the gas-phase dissociation SiHFCl2 → SiFCl2 + H was studied in B2GP-PLYP-D3(BJ)//ωB97X-D3(BJ) (remark: not checked against measurements), where its D_0 equals 3.92 eV.
the vapor-phase elimination of atomic Br from SiFBr$_3$ to give SiFBr$_2$ was studied in B2GP-PLYP-D3(BJ)//ωB97X-D3(BJ) (remark: not checked against measurements), where its D_0 equals 3.87 eV.
Within r2SCAN-D4//ωB97X-D3(BJ), the gas-phase dissociation Ir(Me-amd)(CO) → Ir(Me-amd) + CO (Me-amd: N,N'-dimethylacetamidinato) (remark: not checked against measurements) is found to have a D_0 of 3.61 eV.
the vapor-phase elimination of atomic Cl from ZrCl$_3$(OSiH$_3$) to give ZrCl$_2$(OSiH$_3$) was studied in CCSD(T)//ωB97X-D3(BJ) (remark: not checked against measurements), where its D_0 equals 4.98 eV.
Within r2SCAN-D4//ωB97X-D3(BJ), the reaction WF$_4$(OH)(g) → WF$_4$(g) + OH(g) (remark: not checked against measurements) is found to have a D_0 of 4.13 eV.
the vapor-phase elimination of atomic F from IrH$_2$F to give IrH$_2$ was studied in r2SCAN-D4//ωB97X-D3(BJ) (remark: not checked against measurements), where its D_0 equals 4.17 eV.
Within PBE0-D3(BJ)//ωB97X-D3(BJ), the vapor-phase elimination of atomic O from CoOBr$_2$ to give CoBr$_2$ (remark: not checked against measurements) is found to have a D_0 of 1.76 eV.
Within ωB97M-V//ωB97X-D3(BJ), the reaction HCOOH(g) → HCO(g) + OH(g) (parent molecule: formic acid) (remark: not checked against measurements) is found to have a D_0 of 4.64 eV.
the gas-phase dissociation AlCl3(thf) → AlCl3 + THF (thf: tetrahydrofuran) was studied in B2GP-PLYP-D3(BJ)//ωB97X-D3(BJ) (remark: not checked against measurements), where its D_0 equals 1.65 eV.
Within CCSD(T)//ωB97X-D3(BJ), the gas-phase dissociation SiMe3(NH2) → SiMe3 + NH2 (remark: not checked against measurements) is found to have a D_0 of 4.64 eV.
the vapor-phase elimination of atomic O from VO$_2$F to give VOF was studied in CCSD(T)//ωB97X-D3(BJ) (remark: not checked against measurements; some of this molecule's thresholds have a large triples correction), where its D_0 equals 5.93 eV.
Within r2SCAN-D4//ωB97X-D3(BJ), the gas-phase bond fission of RuF2Cl yielding RuFCl + F (remark: not checked against measurements) is found to have a D_0 of 3.69 eV.
the gas-phase dissociation TaF5(C2H4) → TaF4(C2H4) + F was studied in r2SCAN-D4//ωB97X-D3(BJ) (remark: not checked against measurements), where its D_0 equals 5.59 eV.
the gas-phase dissociation CuCl(NH2) → CuCl + NH2 was studied in PBE0-D3(BJ)//ωB97X-D3(BJ) (remark: not checked against measurements; the double hybrid and the other functionals disagree), where its D_0 equals 2.42 eV.
Within CCSD(T)//ωB97X-D3(BJ), the gas-phase dissociation ZrMeF3 → ZrF3 + CH3 (remark: not checked against measurements) is found to have a D_0 of 3.15 eV.
Within PBE0-D3(BJ)//ωB97X-D3(BJ), the gas-phase dissociation HfCl4(thf) → HfCl3(thf) + Cl (thf: tetrahydrofuran) (remark: not checked against measurements) is found to have a D_0 of 5.11 eV.